Within DFT (LDA), perovskite SrTiO₃ with 1 Sr replaced by Bi and 1 Ti by Sc in a supercell of 8 formula units (one quasi-random cell, stress-free, space group R3, pseudocubic axes a ≤ b ≤ c, single domain at 0 K and fixed strain) (remark: the same calculation in r2SCAN+rVV10 missed its lab check; the cell is polar, so this may be a frozen ferroelectric's response; omits the quantum motion that keeps real SrTiO3 non-polar) is found to have a lowest principal static dielectric constant of 52.3, an intermediate principal static dielectric constant of 79.6 and a largest eigenvalue of the static dielectric tensor of 79.6.
An O atom (neighbours In at 2.01 Å (which has 5 O), In at 2.08 Å (6 O); 3.85 Å from the defect) at an O vacancy (charge +2; the missing O was bonded to 2 In and 1 Ga; nearest metals Ga at 1.3 Å, In at 2.4 Å, In at 2.5 Å, Zn at 2.9 Å and In at 3.3 Å) in amorphous mixed oxide of indium, gallium and zinc in the atomic proportions 10:1:1 (broadening of 1 eV, energy axis shifted so the ZnO peak matches experiment) was studied in r2SCAN with a full core hole (remark: not checked against measurements; a learned potential made the glass; includes a lasting rearrangement of the glass), where its maximum cross-section σ_max of the 1st of 4 O K-edge absorption peaks equals 1.03 Mb, its σ_peak (O K-edge, 2nd of 4 peaks) equals 0.69 Mb, its O K-edge XANES intensity at the top of peak 3 of 4 (as a cross section) equals 0.39 Mb and its O K-edge absorption cross section at the 4th of 4 peaks equals 0.57 Mb.
A Cd-for-Al substitution in Al₄Sb₃As [P-43m, cubic] (alloy with ordered site occupancies) was studied in DD-RSH-CAM (remark: a further charge may be stable; this method missed its lab check), where its maximum stable charge state equals 0.00 e and its q_min (lowest stable charge state) equals -1 e.
a Si dangling bond (backed by three Si) with added S near the interface of SiO2 on Si0.75Ge0.25(001) strained to Si (within Si₀.₇₅Ge₀.₂₅, 0.8 Å from interface no. 2) was studied in DFT-r2SCAN (remark: one site in one model; the site was built around H, so may be tight; a lower structure may be missing; the passivant also bonds to other atoms; the defect moves or rebonds away from this site; not checked against measurements), where its E_bind(S) (relative to the isolated atom, ε_F at the VBM of Si₀.₇₅Ge₀.₂₅, positive if exothermic) equals 3.90 eV and its E_bind(S) (isolated-atom reference, exothermic positive, E_F at midgap of Si₀.₇₅Ge₀.₂₅) equals 3.61 eV.
Within rev-vdW-DF2, the band of the symmetric Rh-O stretch of O bonded to C and three Rh (mixed with the motion of the slab's own bonds; skeletal bend at Rh bonded to O and 9 Rh; one mode per cell) at the reacting site before the step OMe* → O* + CH3* (earlier: OMe is adsorbed alone) on bare Rh(111) (1.0 nm² cell) is found to have a bond length averaged over the stretching bonds of 2.134 Å.
Within DFT-HSE06, a Sr-for-La substitution in A-type La₂O₃ (spin state with total moment 2 μB for defect charge +1 and 1 μB for defect charge 0) (remark: the same atoms are lower as another defect; such energies were too low in their lab check) is found to have an E_em for electron capture at q = +1 (vertical, if radiative) of 3.75 eV.
An In atom (bonded to 5 O at 2.08 to 2.37 Å) in amorphous mixed oxide of indium, gallium and zinc in the atomic proportions 3:2:1 (defect-free, melt-quenched sample 7) was studied in r2SCAN with semicore states (remark: such values missed their lab check, which had only other elements; a learned potential made the glass), where its ¹¹⁵In C_Q equals 309 MHz.
Within DFT-r2SCAN, hydrogen interstitial defect in a-In-Si-O, In/Si = 14/1 (+1 charge state, OH with O bonded to In×3 (2.19/2.22/2.32 Å), d(H···O) = 2.15 Å to the next O) (remark: a learned potential made the glass; this method's wavenumbers just missed their lab check) is found to have a harmonic O-H stretching frequency of 3695 cm-1, a length of the O–H bond of 0.968 Å and a Bader net charge on hydrogen of 0.57 e.
A Co-for-Si substitution in sinoite (Si₂N₂O) (charge 0, spin 5/2, about C1 symmetry, nucleus: N with 2 Si at 1.71 to 1.72 Å and 1 Co at 1.84 Å, 1.84 Å from the atom with the most spin) was studied in DFT-HSE06, where its smallest-magnitude principal value of the ¹⁴N hyperfine tensor equals 5.77 MHz, its ¹⁴N A-tensor eigenvalue of intermediate magnitude equals 11.0 MHz, its A(¹⁴N) principal value (largest in magnitude) equals 13.3 MHz and its core-polarization contribution to the ¹⁴N isotropic hyperfine coupling constant equals -4.20 MHz.
Within PBEsol on r2SCAN geometries, Ag in solid solution in intermetallic RuTi [Pm-3m, cubic] (rich limits from the elemental reference phases or the onset of spontaneous vacancy formation, neglecting secondary compound phases) (remark: the same calculation in r2SCAN missed its lab check; may not be converged with the cell's size; this route is in doubt) is found to have an equilibrium activation energy for diffusion by the Ti vacancy mechanism, relative to its most stable site (Ru-rich limit) of 5.20 eV and an equilibrium activation energy for diffusion by the Ti vacancy mechanism, relative to its most stable site (Ti-rich limit) of 8.41 eV.
The reaction Si-Si + HBr → Si-Br + H-Si of one molecule with one Si-Si bond in a-SiO_x with x = 1.75 (simulation cell: Si₄₀O₇₀) (for cleavage of one 2.32 Å bond chosen for its low TS energy, with attack on Si bound to 3 O and 1 Si, the leaving-group Si joined to 3 O and 1 Si at 104°, 114° and 115° to the cleaved bond) was studied in PBE0-D3(BJ) on r2SCAN+rVV10 geometries (remark: the glass is a bond-switching model), where its theoretical band gap at Γ of the host cell before the molecule is added equals 6.54 eV, its theoretical Γ-point band gap of the supercell in the pre-reaction complex equals 6.53 eV, its theoretical gamma-point energy gap of the simulation cell at the TS geometry equals 6.18 eV and its theoretical Γ-point band gap of the product supercell equals 6.21 eV.
oxygen interstitial (O_i) in low-density amorphous InGaZnO₄, density 5.53 g/cc (site hosting a peroxide (O–O) dimer at q = 0, O neighbours In at 2.29, 2.29 Å and O neighbours In at 2.12, 2.22, 2.31 Å, n-type limit with E_F at the CBM, O chemical potential from ½O₂) was studied in HISS (remark: a learned potential made the glass; not checked against measurements, and a related check on crystals missed; one site in one model; a lower form exists), where its formation energy in charge state -2 equals -2.12 eV.
A Cl atom (bonded to Al of the surface) of reacted HfCl4 (split into Cl3Hf (on F) and Cl (on Al)) on fluorinated α-Al2O3(1-102), with 8.2 terminal F and 8.2 bridging F per nm² (coverage 0.82 per nm²) was studied in r2SCAN+rVV10 (remark: the surface is metastable, as it has a lower form; other products may be lower), where its Cl–Al bond length to the surface equals 2.04 Å and its perpendicular height above the outermost heavy atom of the adsorbate-free substrate equals 2.0 Å.
Within optB88-vdW on rev-vdW-DF2 geometries, an ordered monolayer of the amine C8H19N (R-NH2 → RNH2*, R = octyl) on pristine (010) surface of β-Ga₂O₃ (coverage 2.91 molecules nm⁻², 2 per surface cell) (remark: this kind of calculation missed its lab check; such changes were mostly too negative; includes a rearrangement of the surface) is found to have a coating-induced work function change Δφ from the vacuum level shift under flat-band conditions of -1.66 eV.
Within HISS, O vacancy with added H near the amorphous Hf₀.₅Zr₀.₅O₂/amorphous SiO₂ interface (at a depth of 1.2 Å in amorphous Hf₀.₅Zr₀.₅O₂ from interface 1) (remark: one site in one model; a nearby site is lower; a lower state of another sort isn't counted; a lower structure may be missing; the passivant doesn't stay bonded at the defect; includes a wider rearrangement of the stack; not checked against measurements) is found to have an E_b(H) at E_F = E_V of a-Hf₀.₅Zr₀.₅O₂ (vs. free H atom, E_b > 0 means bound) of 6.40 eV and an E_b(H) at E_F = midgap of a-Hf₀.₅Zr₀.₅O₂ (vs. free H atom, E_b > 0 means bound) of 3.35 eV.
The reaction Te-O + NH3 → Te-NH2 + H-O of one molecule with one Te-O bond in non-crystalline TeO₂ (mean of representative bonds, n = 3) was studied in rev-vdW-DF2 on r2SCAN+rVV10 geometries (remark: barely checked against measurements; a learned potential made the glass; probably about 0.2 eV too low, to judge by coupled cluster on molecules; many such bonds gave no path; at some sites the attacked bond doesn't fully break; at some sites a higher saddle may lie on the way), where its TS energy (relative to the isolated molecule and bare glass) equals 1.64 eV.
Within DFT-HSE06, Li on Zn's site next to N on O's site in wurtzite ZnO [P63mc] (charge -1, spin 1/2, about C3v symmetry, nucleus: Li with 3 O at 1.92 Å and 1 N at 2.32 Å, part of the defect, 2.32 Å from the atom with the most spin) is found to have a local p-channel spin population (PAW-sphere projection) of 0.003 electrons.
Within optB88-vdW//rev-vdW-DF2, the reaction Pt(CH₃)₂(CO)₂* → Pt(CH₂)(CH₃)(CO)₂* + H* on Si-terminated PtSi(011) (axes b < a < c) precovered with 5.7 Cl per nm² (cell cross-section 1.58 nm^2) (remark: the same calculation in rev-vdW-DF2 missed its lab check on clean surfaces' barriers; the surface itself rearranges) is found to have a reaction barrier measured from the adsorbed reactant of 1.66 eV and an E_TS − E(gas-phase reactant) of 1.12 eV.
gaseous AlH2(nBu) (name: butyldihydridoaluminium) was studied in G0W0@ωB97X-D3(BJ)//ωB97X-D3(BJ) (remark: not checked against measurements), where its negative of the energy of occupied level 8 relative to vacuum, counted from the highest, degenerate levels grouped equals 16.2 eV, its negative of the energy of occupied level 9 relative to vacuum, counted from the highest, degenerate levels grouped equals 19.1 eV, its negative of the energy of occupied level 10 relative to vacuum, counted from the highest, degenerate levels grouped equals 21.2 eV, its negative of the energy of occupied level 11 relative to vacuum, counted from the highest, degenerate levels grouped equals 23.3 eV and its negative of the energy of occupied level 12 relative to vacuum, counted from the highest, degenerate levels grouped equals 25.5 eV.
A suspended (110)-oriented film, 3.99 nm in thickness, of Nb [Im-3m, cubic] (17 atomic layers thick, [1-1-1] transport at 300 K, states projected onto atom-centered spheres) was studied in DFT-r2SCAN (remark: a lower magnetic state may have been missed), where its layer-resolved ballistic conductance fraction (layer 7 from the top) equals 6.1 %, its layer-resolved ballistic conductance fraction (layer 8 from the top) equals 6.2 % and its layer-resolved ballistic conductance fraction (layer 9 from the top) equals 6.2 %.
Within PBEsol on HSE06 geometries, a Zn vacancy with added H (charge +2; spin moment 1 μB; 2.5 Å into the amorphous InGaZn4O7 from the interface; nearest its centre are O at 1.4 Å, Ga at 1.4 Å and O at 1.9 Å) in a stack of amorphous HfO₂ on an amorphous InGaZn₄O₇ substrate (remark: atoms' shifts narrowly missed their lab check; one small model of the interface; includes a wider rearrangement of the stack; atoms move off their sites; the passivant doesn't stay bonded at the defect) is found to have a defect-induced Zn 2p BE shift in the initial-state approximation (one atom, 4.0 Å from the defect center) of -0.26 eV, a defect-induced O 1s BE shift in the initial-state approximation (one atom, 4.0 Å from the defect center) of -0.38 eV, a defect-induced O 1s BE shift in the initial-state approximation (one atom, 4.1 Å from the defect center) of 0.10 eV, a defect-induced Zn 2p BE shift in the initial-state approximation (one atom, 4.2 Å from the defect center) of 0.17 eV, a defect-induced O 1s BE shift in the initial-state approximation (one atom, 4.3 Å from the defect center) of 0.16 eV and a defect-induced In 3d BE shift in the initial-state approximation (one atom, 4.6 Å from the defect center) of 0.31 eV.
bulk ZnO (P63mc) in which arsenic occupies 2.78% of the zinc positions (impurity density 1.2×10²¹ cm⁻³) (periodic array of neutral dopants, undoped r2SCAN lattice, site symmetry m, no SOC) was studied in TASK on r2SCAN geometries (remark: not checked against measurements; another form is close in energy, and other methods may prefer it; one dopant per cell can't show mixed charge states), where its number of free electrons per dopant atom equals 1.
monolayer In₂Se₃ with the α-In₂Se₃-type structure (in a form with sixfold metals and the middle anion off-centre, on the polar form's lattice) was studied in DFT-r2SCAN (remark: not checked against measurements), where its relative energy with respect to the polar structure equals 53.05 meV per 5-atom cell.
The band of the N-H stretch of hydrogen-bonded NH2 bonded to Hf and Si (one mode per cell) at the reacting site after the step N-H* + HfBr4 → N-HfBr3* + HBr on (0001) face of beta-Si₃N₄ carrying 6.0 NH₂ sites and 6.0 NH sites per nm² (supercell cross-section 1.5 nm²) was studied in DFT-PBEsol (remark: not checked against measurements; the product may have lower forms), where its absolute IR intensity A per cell (E-field perpendicular to the surface) equals 21 km/mol.